Calculations on a Ga atom (bonded to 4 O; 3.65 Å from the defect) at an O vacancy (charge 0; the missing O was bonded to 3 Ga; nearest metals Ga at 1.4 Å, Ga at 1.7 Å, Ga at 2.3 Å, Ga at 3.3 Å and Ga at 3.4 Å) in amorphous Ga2O3 with r²SCAN (remark: such values missed their lab check; a learned potential made the glass; includes a lasting rearrangement of the glass) yield a gallium-71 quadrupolar coupling C_Q of -13.7 MHz and a quadrupole asymmetry parameter η of 0.89. Calculations on a Ga atom (bonded to 4 O at 1.83 to 1.86 Å) in amorphous indium gallium zinc oxide with an atomic ratio of In:Ga:Zn = 1:4:1 (defect-free, melt-quenched sample 6) with HSE06 on r2SCAN geometries (remark: such values missed their lab check; a learned potential made the glass) yield a gallium-71 quadrupolar coupling C_Q of 6.2 MHz. With r²SCAN, we obtain for a Ga atom (bonded to 4 O; 3.62 Å from the defect) at an O vacancy holding two H (charge +2; as one H on metal and a hydroxyl; the missing O was bonded to 2 Ga and 2 Zn; nearest metals Ga at 1.7 Å, Ga at 2.3 Å, Zn at 2.4 Å, Zn at 2.5 Å and Ga at 3.5 Å) in amorphous Ga-Zn oxide (Ga:Zn = 2:1) (remark: such values missed their lab check; a learned potential made the glass) a gallium-71 quadrupolar coupling C_Q of -14.1 MHz and a quadrupole asymmetry parameter η of 0.81. With HSE06 on r2SCAN geometries, we obtain for a Ga atom (bonded to 4 O; 3.11 Å from the defect) at interstitial H (charge +1; as a hydroxyl; nearest metals Ga at 2.5 Å, Ga at 2.6 Å, In at 2.8 Å, Ga at 2.8 Å and Ga at 2.8 Å) in amorphous In-Ga oxide (In:Ga = 1:5) (remark: such values missed their lab check; a learned potential made the glass; includes a lasting rearrangement of the glass) a gallium-71 quadrupolar coupling C_Q of -29.5 MHz. With HSE06 on r2SCAN geometries, we obtain for a Ga atom (bonded to 4 O; 3.60 Å from the defect) at an O vacancy with one H 2.9 Å away (charge -1; as H on metal; the missing O was bonded to 3 In; the metals nearest to the vacant site are In at 1.9 Å, In at 1.9 Å, In at 2.0 Å, Zn at 2.9 Å and Ga at 3.5 Å) in amorphous InGaZnO4 (cooled at 3 K/ps) (remark: such values missed their lab check; a learned potential made the glass; metals trap two of the electrons, and in HSE06 such forms are almost never as stable as charge +1; includes a lasting rearrangement of the glass) a gallium-71 quadrupolar coupling C_Q of 16.5 MHz. With r²SCAN, we obtain for a Ga atom (bonded to 5 O; 3.97 Å from the defect) at an O vacancy with one H 2.4 Å away (charge -1; as H on metal; the missing O was bonded to 2 In, 1 Ga and 1 Zn; the metals nearest to the vacant site are In at 1.7 Å, Ga at 1.9 Å, Zn at 2.3 Å, In at 2.6 Å and Zn at 3.4 Å) in amorphous indium gallium zinc oxide with an atomic ratio of In:Ga:Zn = 1:3:6 (remark: such values missed their lab check; a learned potential made the glass; it may ionize in a larger cell; metals trap two of the electrons, and in HSE06 such forms are almost never as stable as charge +1) a gallium-71 quadrupolar coupling C_Q of 23.4 MHz and a quadrupole asymmetry parameter η of 0.80. Calculations on a Ga atom (bonded to 4 O at 1.82 to 1.85 Å) in amorphous GaZnO_x (Ga/Zn = 5/1) (defect-free, melt-quenched sample 4) with r²SCAN (remark: such values missed their lab check; a learned potential made the glass; the sign means little, as η is near 1) yield a gallium-71 quadrupolar coupling C_Q of 7.2 MHz and a quadrupole asymmetry parameter η of 0.91. Calculations on a Ga atom (bonded to 4 O; 3.86 Å from the defect) at interstitial H (charge -1; as a hydroxyl; nearest metals Zn at 2.4 Å, Zn at 2.5 Å, Ga at 2.6 Å, Ga at 2.8 Å and Zn at 3.0 Å) in amorphous Ga-Zn oxide (Ga:Zn = 1:1) with r²SCAN (remark: such values missed their lab check; a learned potential made the glass; metals trap two of the electrons; includes a lasting rearrangement of the glass) yield a gallium-71 quadrupolar coupling C_Q of -19.5 MHz and a quadrupole asymmetry parameter η of 0.56. With HSE06 on r2SCAN geometries, we obtain for a Ga atom (bonded to 5 O; 3.93 Å from the defect) at an O vacancy holding one H (charge +1; as H on metal; the missing O was bonded to 2 In and 2 Ga; nearest metals Ga at 1.8 Å, Ga at 2.1 Å, In at 2.5 Å, In at 2.6 Å and In at 3.6 Å) in amorphous indium gallium zinc oxide with an atomic ratio of In:Ga:Zn = 3:2:1 (remark: such values missed their lab check; a learned potential made the glass) a gallium-71 quadrupolar coupling C_Q of -6.8 MHz. With r²SCAN, we obtain for a Ga atom (bonded to 4 O; to 5 O without the defect; 2.50 Å from the defect) at an O vacancy holding two H (charge +2; as one H on metal and a hydroxyl; the missing O was bonded to 2 In, 1 Ga and 1 Zn; nearest metals Zn at 2.0 Å, In at 2.2 Å, In at 2.3 Å, Ga at 2.5 Å and In at 3.4 Å) in amorphous In-Ga-Zn oxide (In:Ga:Zn = 1:2:1) (remark: such values missed their lab check; a learned potential made the glass) a gallium-71 quadrupolar coupling C_Q of 13.5 MHz and a quadrupole asymmetry parameter η of 0.40. With HSE06 on r2SCAN geometries, we obtain for a Ga atom (with a share of the trapped electrons; neighbours O at 1.84, 1.92 and 1.93 Å; nearest metal In at 2.60 Å; 3.58 Å from the defect) at interstitial H (charge -1; as a hydroxyl; nearest metals Ga at 2.4 Å, Ga at 2.5 Å, Ga at 2.6 Å, Ga at 2.6 Å and In at 2.8 Å) in amorphous InGaO_x (In/Ga = 1/2) (remark: such values missed their lab check; a learned potential made the glass; metals trap two of the electrons, and in HSE06 such forms are almost never as stable as charge +1; includes a lasting rearrangement of the glass) a gallium-71 quadrupolar coupling C_Q of -21.7 MHz and a quadrupole asymmetry parameter η of 0.32. Calculations on a Ga atom (bonded to 4 O; 3.93 Å from the defect) at an O vacancy holding one H (charge -1; as H on metal; the missing O was bonded to 4 Zn; nearest metals Zn at 1.6 Å, Zn at 1.7 Å, Zn at 1.7 Å, Zn at 2.2 Å and Zn at 3.5 Å) in amorphous GaZnO_x (Ga/Zn = 1/5) with r²SCAN (remark: such values missed their lab check; a learned potential made the glass; metals trap two of the electrons, and in HSE06 such forms are almost never as stable as charge +1) yield a gallium-71 quadrupolar coupling C_Q of 24.7 MHz and a quadrupole asymmetry parameter η of 0.49. With HSE06 on r2SCAN geometries, we obtain for a Ga atom (bonded to 5 O at 1.88 to 2.11 Å) in amorphous InGaO_x (In/Ga = 2/1) (defect-free, melt-quenched sample 6) (remark: such values missed their lab check; a learned potential made the glass) a gallium-71 quadrupolar coupling C_Q of -20.1 MHz. With LAK on r2SCAN geometries, we obtain for a Ga atom (bonded to 5 O; 3.34 Å from the defect) at interstitial H (charge -1; as H on metal; nearest metals Zn at 1.6 Å, Ga at 1.8 Å, In at 2.8 Å, In at 3.1 Å and In at 3.3 Å) in amorphous In-Ga-Zn oxide (In:Ga:Zn = 2:1:2) (remark: such values missed their lab check; a learned potential made the glass; usually not the lowest form at this charge) a gallium-71 quadrupolar coupling C_Q of -16.5 MHz. Calculations on a Ga atom (bonded to 4 O; 3.02 Å from the defect) at an O vacancy holding one H (charge +1; as H on metal; the missing O was bonded to 1 Ga and 3 Zn; nearest metals Zn at 1.8 Å, Zn at 1.9 Å, Zn at 2.8 Å, Ga at 3.0 Å and Zn at 3.2 Å) in amorphous Ga-Zn oxide (Ga:Zn = 1:2) with LAK on r2SCAN geometries (remark: such values missed their lab check; a learned potential made the glass; includes a lasting rearrangement of the glass) yield a gallium-71 quadrupolar coupling C_Q of 16.7 MHz. With LAK on r2SCAN geometries, we obtain for a Ga atom (bonded to 4 O; 2.67 Å from the defect) at interstitial H (charge +1; as a hydroxyl; nearest metals Ga at 2.5 Å, Zn at 2.6 Å, Ga at 2.7 Å, In at 2.7 Å and In at 2.8 Å) in amorphous indium gallium zinc oxide with an atomic ratio of In:Ga:Zn = 1:1:2 (remark: such values missed their lab check; a learned potential made the glass; includes a lasting rearrangement of the glass) a gallium-71 quadrupolar coupling C_Q of 16.2 MHz. Calculations on a Ga atom (bonded to 5 O; 2.58 Å from the defect) at interstitial H (charge +1; as a hydroxyl; nearest metals Ga at 2.6 Å, Ga at 2.6 Å, In at 2.7 Å, Zn at 2.8 Å and Ga at 2.8 Å) in amorphous In-Ga-Zn oxide (In:Ga:Zn = 2:3:1) with r²SCAN (remark: such values missed their lab check; a learned potential made the glass; includes a lasting rearrangement of the glass; the sign means little, as η is near 1) yield a gallium-71 quadrupolar coupling C_Q of -22.5 MHz and a quadrupole asymmetry parameter η of 0.90. With HSE06 on r2SCAN geometries, we obtain for a Ga atom (bonded to 4 O; 3.71 Å from the defect) at interstitial H (charge -1; as H on metal; nearest metals Zn at 1.6 Å, In at 2.6 Å, Zn at 2.7 Å, Ga at 3.1 Å and Zn at 3.1 Å) in amorphous indium gallium zinc oxide with an atomic ratio of In:Ga:Zn = 5:1:6 (remark: such values missed their lab check; a learned potential made the glass; usually not the lowest form at this charge; includes a lasting rearrangement of the glass; the sign means little, as η is near 1) a gallium-71 quadrupolar coupling C_Q of 24.4 MHz. Calculations on a Ga atom (bonded to 4 O; 3.70 Å from the defect) at an O vacancy (charge 0; the missing O was bonded to 1 In and 2 Zn; nearest metals Zn at 1.8 Å, In at 1.8 Å, Zn at 1.8 Å, In at 3.4 Å and In at 3.4 Å) in amorphous indium gallium zinc oxide with an atomic ratio of In:Ga:Zn = 1:3:2 with HSE06 on r2SCAN geometries (remark: such values missed their lab check; a learned potential made the glass) yield a gallium-71 quadrupolar coupling C_Q of 27.6 MHz.